Calculated properties

monoclinic ZrO2 (space group P2_1/c), Tc_{Zr}, charge -3, spin 1, about C1 symmetry, nucleus: Tc with 4 O at 1.98 to 2.13 Å and 2 Zr at 2.71 to 2.75 Å, part of the defect and with the most spin
functional: HSE
remark: not checked against measurements; this charge is never the stable one; the ground state is unsure
quadrupole coupling constant C_Q of ⁹⁹Tc: -27.2 MHz
quadrupolar asymmetry parameter η_Q: 0.36